r2SCAN+rVV10 gives MnAu$_2$(CN)$_8$·8H$_2$O (P$\bar{1}$, No. 2) a magnitude of the spin contribution to the manganese magnetic moment in the presence of SOC of 4.21 μ_B and a total spin magnetic moment with spin-orbit coupling of 5.00 μB per formula unit.
r²SCAN gives Na$_3$Ta$_3$WN$_8$ (R$\bar{3}$m, No. 166) a VB1–VB2 splitting of 0.00 eV.
r²SCAN gives Ba$_2$RhAgGa (P4/nmm, No. 129) a 4s-projected electron count per Ga site in the occupied bands of 1.4, a mean energy of the filled gallium 4s states measured from the Fermi level of -6.31 eV, a 4p-projected electron count per Ga site in the occupied bands of 2.4 and a mean energy of the filled gallium 4p states measured from the Fermi level of -2.24 eV.
r²SCAN predicts that FeNi2AuN (P4/mmm) has an electric field gradient (EFG) V$_{zz}$ at nitrogen nuclei of -0.76 ×10²¹ V/m², an asymmetry parameter η of the N EFG tensor of 0.00, an unsigned quadrupole coupling constant (QCC) of N of 0.374 MHz and a highest ν$_{NQR}$(N) of 0.281 MHz.
r2SCAN+rVV10 gives C$_5$H$_7$BClNO$_2$ (Pc, No. 7) a Bader partial charge averaged over C sites of 0.08 e, a Bader partial charge averaged over H sites of 0.32 e, a Bader partial charge averaged over B sites of 2.31 e, a Bader partial charge averaged over O sites of -1.44 e, a Bader partial charge averaged over N sites of -1.36 e and a Bader partial charge averaged over Cl sites of -0.75 e.
r²SCAN predicts that ZrPd6Ag (P4/mmm) has a calculated bandgap energy of 0.00 eV.
r2SCAN+rVV10 predicts that CsRbK$_2$OI$_2$ (I4mm, No. 107) has an effective hole mass parallel to the ab plane of 1.7 m_0.
r²SCAN predicts that HgP$_2$ (P4$_3$2$_1$2, No. 96) has a bulk elastic modulus of 64 GPa.
r²SCAN gives Ca3Au4Zn2Sn2 (P-3m1) a bare Drude plasma energy of 5.39 eV, a lowest of the three principal unscreened plasma energies of 4.32 eV, a lowest bulk plasmon energy of 11.40 eV, a plasmonic quality factor −ε$_1$/ε$_2$ at 633 nm of 0.70, a solar absorptance of an opaque sample of 34 % and a T$_{lum}$ (film thickness 10 nm) of 33 %.
r2SCAN+rVV10 predicts that CsRb$_2$AlS$_3$ (C2/m, No. 12) has a conduction-band density-of-states effective mass of 0.35 m_0, an effective density of states at the conduction band edge at room temperature of 5.3e+18 cm⁻³, an energy separation to the next conduction band of 1.11 eV, a hole effective mass m$_h$* of 6.3 m_0, a hole density-of-states effective mass of 5.4 m_0 and an effective DOS N$_v$ (T = 300 K) of 3.2e+20 cm⁻³.
r²SCAN gives La$_2$Zn$_{15}$In$_2$ (R$\bar{3}$m, No. 166) a mean Bader atomic volume of lanthanum of 22.4 Å^3, a mean Bader atomic volume of zinc of 16.1 Å^3 and a mean Bader atomic volume of indium of 20.5 Å^3.
r²SCAN gives TmCr2Si2 (I4/mmm) a 5d-projected electron count per Tm site in the occupied bands of 2.2, a mean energy of the filled thulium 5d states measured from the Fermi level of -2.59 eV, a 3d-projected electron count per Cr site in the occupied bands of 5.1, a mean energy of the filled chromium 3d states measured from the Fermi level of -2.02 eV, a 3p-projected electron count per Si site in the occupied bands of 3.1 and a mean energy of the filled silicon 3p states measured from the Fermi level of -3.17 eV.
r2SCAN+rVV10 predicts that C7H7ClN2 (P-1) has a VB1–VB2 splitting of 0.01 eV.
r²SCAN gives SrCu$_4$Zn$_4$ (I4/m, No. 87) a λ at the reflectance dip of 400 nm and a reflectance at the local minimum of the reflection spectrum of 42 %.
r²SCAN gives RaLa2H8 (Immm) a nearest-neighbour H–H distance of 2.28 angstrom, a shortest La–H distance of 2.41 angstrom and a shortest Ra–H distance of 2.68 angstrom.
r²SCAN predicts that Ca3Au2 (R-3) has a bare Drude plasma energy of 2.96 eV, a lowest of the three principal unscreened plasma energies of 2.82 eV, a lowest bulk plasmon energy of 8.01 eV, a plasmonic quality factor −ε$_1$/ε$_2$ at 633 nm of 1.2, a solar absorptance of an opaque sample of 31 % and a T$_{lum}$ (film thickness 10 nm) of 47 %.